We ran r2SCAN on Ca1 Pt2 Zn2 (No. 139) and found that its mean Bader basin volume (Ca) is 13.6 Å³, its mean Bader basin volume (Pt) is 24.7 Å³ and its mean Bader basin volume (Zn) is 14.4 Å³.

When Ge4 Ni5 Sr2 (No. 69) is calculated with r2SCAN, the states at the Fermi level is 0.68 per eV per atom.

We ran r2SCAN on Al1 Ga5 Zn1 (No. 123) and found that its colour CIELAB (L*) is 96, its colour CIELAB (a*) is 0.00, its colour CIELAB (b*) is 0.00 and its colour CIELAB (C*) is 0.00.

When As1 Hg1 P1 Sr2 (No. 36) is calculated with r2SCAN + SOC, the valence split off energy is 0.15 eV, the valence spin splitting is 2 meV, the valence spin splitting coefficient α is 0.23 eV Å, the conduction spin splitting is 3 meV and the conduction spin splitting coefficient α is 0.30 eV Å.

We ran r2SCAN on Ca2 Ga1 Ge1 N1 (No. 11) and found that its hole mass (along b) is 0.082 m_e, its hole mass (at 3° from c) is 0.96 m_e and its hole mass (at 3° from the normal to the bc plane) is 1.4 m_e.

When SrC2-II (C2/c) is calculated with r2SCAN, the field gradient Vzz (Sr) is 2.91 ×10²¹ V/m², the field gradient's asymmetry (Sr) is 0.02, the quadrupole coupling size (Sr) is 21.4 MHz, the highest NQR line (Sr) is 3.57 MHz, the field gradient Vzz (C) is -6.91 ×10²¹ V/m² and the field gradient's asymmetry (C) is 0.01.

We ran HSE06 on Cr2 Mg1 O16 P4 Sb2 (No. 2) and found that its sizes of the largest moments within atomic spheres (Cr) is 3.10 μB.

We ran r2SCAN shifted to the HSE06 gap on F6 Fr2 Pd1 Tl1 (No. 225) and found that its direct absorption at 589 nm is 12 per μm and its efficiency of an ideal solar cell 0.5 μm thick by direct absorption is 22.9 %.

We ran r2SCAN+rVV10 on Cs1 Ga1 Se3 Sr1 (No. 63) and found that its mean Bader charge (Cs) is 0.81 e, its mean Bader charge (Sr) is 1.50 e, its mean Bader charge (Ga) is 0.99 e and its mean Bader charge (Se) is -1.10 e.

We ran r2SCAN on Al1 Mo1 Sc1 (No. 38) and found that its interband ε2 (0.5 eV) is 86, its interband ε2 (0.75 eV) is 51, its interband ε2 (1 eV) is 40, its interband ε2 (1.25 eV) is 37, its interband ε2 (1.5 eV) is 32 and its interband ε2 (2 eV) is 23.

When MgHfCoIr (F-43m) is calculated with r2SCAN, the electrons per atom (filled shells, Hf 5d) is 3.3, the band centre from the Fermi level (filled shells, Hf 5d) is -2.65 eV, the electrons per atom (filled shells, Co 3d) is 7.9, the band centre from the Fermi level (filled shells, Co 3d) is -1.59 eV, the electrons per atom (filled shells, Ir 5d) is 8.2 and the band centre from the Fermi level (filled shells, Ir 5d) is -2.88 eV.

When RbMnFeCl5 (C2/c) is calculated with r2SCAN+U+rVV10, the energy above hull is 48 meV/atom and the density is 2.90 g/cm³.